First-principles data

formula	symmetry	system	theory	remark	result
amorphous In2O3	-	mean spectrum of 8 random O atoms, defect-free, quenched sample 2, 1 eV broadening, energy scale calibrated to ZnO's measured peak	r2SCAN with half a core hole	not checked against measurements; a learned potential made the glass	maximum cross-section σ_max of the 1st of 2 O K-edge absorption peaks 0.99 Mb; X-ray absorption cross-section σ at the 2nd of 2 O K-edge peaks 0.91 Mb
a-In-Ga-O (cation ratio In:Ga = 1:1)	-	Ga atom (bonded to 5 O; 3.39 Å from the defect) at interstitial H (charge -1; as H on metal; nearest metals Ga at 1.7 Å, Ga at 2.2 Å, In at 2.3 Å, In at 2.9 Å and Ga at 3.1 Å)	LAK on r2SCAN geometries	such values missed their lab check; a learned potential made the glass; usually not the lowest form at this charge; includes a lasting rearrangement of the glass	⁷¹Ga quadrupole coupling constant (C_Q) -9.5 MHz
selenium atom replacing sulfur in a free-standing 2H-WS2 monolayer	-	-	r2SCAN+rVV10	not checked against measurements	formation enthalpy of the neutral defect relative to solid Se and α-S 0.46 eV
pristine p(2×2)-reconstructed Si(100) with buckled dimers	-	Ga atom (bonded to 3 C, and to Si of the surface) of intact adsorbed GaEt3, adsorbed at an areal density of 0.85/nm²	r2SCAN ΔSCF on r2SCAN+rVV10 geometries	not checked against measurements; at best metastable, as a reacted form is lower	core-level Ga 2p3/2 binding-energy shift (relative to Ga bonded to 3 C in gaseous GaEt3) -2.32 eV; initial-state part of the Ga 2p3/2 shift (relative to Ga bonded to 3 C in gaseous GaEt3) -0.07 eV; final-state (screening) part of the Ga 2p3/2 shift (relative to Ga bonded to 3 C in gaseous GaEt3) -2.25 eV
w-AlN(0001) capacitor (Al(111) electrodes, shorted, V = 0)	-	ferroelectric: 8 cation layers, single domain, electrodes: FCC Al strained to the ferroelectric, interfaces: abrupt	HSE06 band edges on the r2SCAN+rVV10 line-up	this method missed its lab check; an electrode reconstructed	φBn at the interface where P points from the electrode into the film 2.35 eV; electron barrier height for polarization directed toward the interface 2.44 eV; φBp at the interface where P points from the electrode into the film 3.33 eV; hole barrier Φh at the interface with positive bound polarization charge 3.23 eV
4H-SiC(0001), with one H on each top Si atom, after replacing 12.2 H per nm² by F	-	periodic surface cell, 0.98 nm² in area	r2SCAN+rVV10	a rebuilt layer, which a real surface needn't reach; on the hexagonally stacked one of this polytype's two terraces	mean net atomic charge (Bader) before modification, surface Si that gains 1 added F neighbors 2.87 e; final-state mean Bader charge of surface silicon bonded to 1 added F 3.04 e; mean Si–C back-bond length before modification, for back bonds that stay intact, surface Si bonded to 1 of the added F 1.879 Å; mean Si–C back-bond length after modification, intact back bonds of surface Si bonded to 1 added F 1.875 Å
bond-breaking step that turns adsorbed TiI3 into adsorbed TiI2 plus iodine adatom on Si/Ti-terminated Ti5Si3(0001)	-	-	harmonic transition-state theory on RPBE//rev-vdW-DF2	its magnetic state may differ from rev-vdW-DF2's; the program warned about an electronic state; the saddle is mainly another motion than the bond's breaking	log10 kb (s⁻¹ per site, unit coverages) at 300 °C 7.5
clean (110) surface of tungsten	-	reaction MoCl5 → MoCl4* + Cl*, 1.13 nm² of surface per supercell	r2SCAN+rVV10	this method missed its lab check on barriers	apparent activation energy relative to the separated reactants -6.76 eV
reaction Ru(CH2CHCHCH2)(PhEt)* + O* → Ru(cyclo[C(CHCH3)CHCHCHCHCH])(CH2CHCHCH2)* + OH* on Ru(0001)	-	PhEt: ethylbenzene	harmonic transition-state theory on optB88-vdW//rev-vdW-DF2	the same calculation in rev-vdW-DF2 missed its lab check on barriers; the barrier may be too low, as DFT didn't follow the whole path	log10 k_fwd (s⁻¹ per site, unit coverages) at 200 °C -2.5; log10 k_fwd (s⁻¹ per site, unit coverages) at 300 °C 0.3; log10 k_fwd (s⁻¹ per site, unit coverages) at 400 °C 2.2; log10 kb (s⁻¹ per site, unit coverages) at 300 °C -3.7
gas-phase dissociation SiMe2(NC4H8)⁺ → SiMe2 + NC4H8⁺ (rearranged)	-	ligand: pyrrolidino	ωB97M-V//ωB97X-D3(BJ)	not checked against measurements	dissociation energy (T = 0 K) 2.77 eV
interstitial O at the Σ3 (111)[1-10] symmetric tilt grain boundary in fluorite NiSi2	-	solute coverage of one atom per 0.88 nm²	DFT-r2SCAN	not checked against measurements	free-surface minus interface segregation energy per solute atom (Rice-Wang, negative = embrittling), with the most stable site on either fracture surface 0.24 eV; solute-induced change in work of separation, with the solute at its most stable site on either fracture surface 0.04 J/m2; free-surface segregation energy ΔE_seg^FS in NiSi2, relative to the solute on an interstitial bulk site, for the most stable site on either fracture surface (negative = segregation favored) -1.47 eV
gas-phase dissociative ionization e⁻ + PO(OMe)2 → P(OMe)2 + O⁺ + 2 e⁻	-	-	ωB97M-V//ωB97X-D3(BJ)	not checked against measurements	thermochemical onset at 0 K 19.11 eV
Cl + Ta system (two neutral atoms in free space)	-	lowest electronic state found, unrestricted calculation	scalar-relativistic MP2	unlike r2SCAN's	difference between the numbers of majority- and minority-spin electrons at 0.7 Å 0.00; difference between the numbers of majority- and minority-spin electrons at 1.3 Å 2; difference between the numbers of majority- and minority-spin electrons at 1.4 Å 2; difference between the numbers of majority- and minority-spin electrons at 1.5 Å 2; difference between the numbers of majority- and minority-spin electrons at 1.6 Å 2
the aqueous equilibrium [SiO(OH)3]⁻ + C4H6O6 ⇌ [Si(C4H4O6)(OH)3]⁻ + H2O	-	ligand, in any protonation state: L-tartrate	PBE0-D3(BJ)/SMD//B3LYP-D4 with 12 explicit outer waters	not checked against measurements, and ωB97M-V/SMD's mean absolute error on binding constants is 1.8 log units	log10(Keq) at T = 25 °C 3.8
gaseous AsH2Br	-	name: bromoarsine	ωB97M-V//ωB97X-D3(BJ)	-	As 4p character of the added electron's orbital in the geometry-optimised anion 67 %; Br 4p character of the added electron's orbital in the geometry-optimised anion 29 %; root-mean-square radius of the excess electron's orbital at the optimized anion geometry 2.2 Å
reaction CHFClI⁺(g) → CHFCl⁺(g) + I(g)	-	-	ωB97M-V//ωB97X-D3(BJ)	not checked against measurements	dissociation energy (T = 0 K) 0.49 eV
the gas-phase reaction YCl2(SMe) → YCl2 + SMe	-	-	a collision-limit estimate on CCSD(T)//PBE0-D3(BJ)	not checked against measurements	log10 of an upper bound on the high-pressure rate constant in s⁻¹ at 200 °C -22.0; log10 of an upper bound on the high-pressure rate constant in s⁻¹ at 300 °C -15.0; log10 of an upper bound on the high-pressure rate constant in s⁻¹ at 400 °C -10.0
amorphous In-Ga-Zn-O (In:Ga:Zn = 2:1:1)	-	In atom (neighbours O at 2.16, 2.16, 2.22 and 2.34 Å; H at 1.74 Å; nearest metal In at 3.15 Å; 1.74 Å from the defect) at an O vacancy holding one H (charge +1; as H on metal; the missing O was bonded to 1 In and 2 Ga; nearest metals In at 1.9 Å, Ga at 2.4 Å, Ga at 2.7 Å, Zn at 3.2 Å and Zn at 3.3 Å)	r2SCAN ΔSCF	not checked against measurements; a learned potential made the glass; without the cell's charged background, about 0.2 eV higher per unit of positive charge	In 3d chemical shift in binding energy, referenced to the average of all In sites in the defect-free film 0.03 eV
indium gallium zinc oxide InGaZnO4	P2/m, monoclinic	interstitial F (F_i), Ga and Zn ordered in rows, charge 0, spin 1/2, about Cs symmetry, nucleus: Ga with 5 O at 1.90 to 2.00 Å, 2.0 Å from the atom with the most spin	DFT-HSE06	the isotropic part lacks core polarization	isotropic hf interaction constant a of ⁶⁹Ga -117 MHz; axial hyperfine coupling constant b of ⁶⁹Ga (with A∥ = a + 2b) -2.82 MHz
hydroxylated m-ZrO2(-111) with 4.5 × 10¹⁴ bridging OH/cm²	-	reaction O-[C6H11]* + Ru(EtCp)2 → O-Ru(EtCp)* + [C6H11]EtCp (Ru(EtCp)2 = bis(ethylcyclopentadienyl)ruthenium) at a full inhibitor layer of 3-hexyne (bound by hexyne + H* → C6H11*; 3.0 per nm²), less one molecule per cell,, 1.33 nm² supercell, gas pressure 10 Pa	transition-state theory on ωB97M-V//r2SCAN+rVV10	not checked against measurements; from a constrained structure, not a true saddle; the reference layer relaxed to a lower form; with estimated vibrations	log10 of the forward rate constant from the adsorbed state (s⁻¹) at 250 °C -22.8
gaseous Zn(NMe2)2⁻	-	doublet, anion of: bis(dimethylamido)zinc	ωB97X-D3(BJ)	the ion is at best metastable	zero-point energy correction 4.355 eV
the reaction Ni(CH2CHCH2)(Cp)* → Ni(CH2CHCH2)* + (Cp)* on Ni(111)	-	-	r2SCAN+rVV10//rev-vdW-DF2	the same calculation in rev-vdW-DF2 missed its lab check; the saddle is mainly another motion than the bond's breaking	forward barrier Ea,fwd, referenced to the adsorbed reactant 0.52 eV; ETS − E(gas-phase reactant) -0.66 eV
an isolated pair of neutral B and P atoms	-	lowest electronic state found, head-on collision, by centre-of-mass energy	scalar-relativistic CCSD(T)	not checked against measurements	classical turning point at 1 eV 1.318 Å; classical turning point at 3 eV 1.259 Å; classical turning point at 10 eV 1.128 Å; classical turning point at 30 eV 0.934 Å; classical turning point at 100 eV 0.658 Å; classical turning point at 300 eV 0.4526 Å
amorphous SiO2 with 4.1 OH/nm²	-	reaction O-H* + Ru(PhEt)(Et-chd) → O-Ru(PhEt)(Et-chd·H)* (Ru(PhEt)(Et-chd) = (1-ethyl-1,4-cyclohexadiene)(ethylbenzene)ruthenium) at a full inhibitor layer of acetic acid (bound by AcOH + OH* → C2H3O2* + H2O; 3.4 per nm²), less one molecule per cell,, 1.45 nm² of surface per supercell	optB88-vdW//r2SCAN+rVV10	not checked against measurements; a spectator ligand has slipped on or left its metal; one patch of a glass that a learned potential made; the slab has a lower form	ΔE, separated reactants → adsorbed products -0.38 eV